Computed values

crystal, symmetry, case, functional, result
alpha-Ge₃N₄, -, -, PBEsol, mean electron mass 0.26 electron masses
natrite (Na₂CO₃), -, +2.4% biaxial strain parallel to (100), HSE06@PBE, calculated band gap 5.52 eV
InGaAsSb, R3m, +1% biaxial strain in the (0001) plane, PBE, "energy relative to the unstrained cell 1.823 meV/atom; mean in-plane stress, positive in tension 1.012 GPa"
Al2AsBi, P3m1, -, LDA+SOC, bulk modulus 55 GPa